Q: What does HISS give for an Al vacancy defect in rhombohedral lanthanum aluminum oxide (net spin 3 μB at charge +2 and 2 μB at charge +1) (remark: the same atoms are lower as another defect; the spin is unsure; such values missed their lab check)?
A: The relaxation energy (charge +2, from the geometry of charge +1) is 1.33 eV, the Huang Rhys factor (charge +2, from the geometry of charge +1) is 45, the effective phonon energy (charge +2, along the +2/+1 configuration coordinate) is 25 meV, the relaxation energy (charge +1, from the geometry of charge +2) is 1.61 eV, the Huang Rhys factor (charge +1, from the geometry of charge +2) is 50 and the effective phonon energy (charge +1, along the +2/+1 configuration coordinate) is 28 meV.

Task: estimate the RPBE result for cluster of 3 Re atoms on Mo(110) (lowest form found, unreacted with the surface) (remark: the same calculation in r2SCAN+rVV10 missed its lab check).
Answer: binding energy per atom against isolated adatoms (positive if bound) 0.15 eV, energy to detach one atom as an isolated adatom 0.40 eV, energy per atom relative to the bulk metal 1.02 eV and binding energy per atom against free atoms (positive if bound) 6.02 eV

Q: What does r2SCAN+rVV10 give for one adsorbed Pd atom on the bare (100) surface of TiC?
A: The distance to the nearest C atom (at the easiest hop's saddle) is 2.23 Å, the height above the clean surface's outermost atom (at the easiest hop's saddle) is 1.77 Å, the Bader charge (at the easiest hop's saddle) is -0.05 e and the magnitude of its Hirshfeld spin moment (at the easiest hop's saddle) is 0.00 μB.

Q: What does HSE06 ΔSCF on r2SCAN+rVV10 geometries give for an Al atom (bonded to 3 C, and to O of the surface) of intact adsorbed Al(tBu)3 on α-cristobalite SiO2 (101) with silanol number αOH = 4.9 nm⁻² (single silanols) (coverage 0.61 per nm²) (remark: not checked against measurements)?
A: The core-level Al 2p3/2 binding-energy shift (relative to Al bonded to 3 C in gaseous Al(tBu)3) is -1.11 eV.